Task: estimate the GGA-PBE result for AcPd2In3 (Cmcm, #63).
Answer: calculated band gap 0.00 eV

Task: estimate the HSE result for Ba4ZnN3F (I4mm, #107).
Answer: calculated band gap 0.96 eV

Q: What does HSE give for K2GeTeO6 (R3)?
A: The calculated band gap is 4.79 eV.

Q: What does r²SCAN give for Hf5N6 (R-3m)?
A: The calculated band gap is 0.00 eV.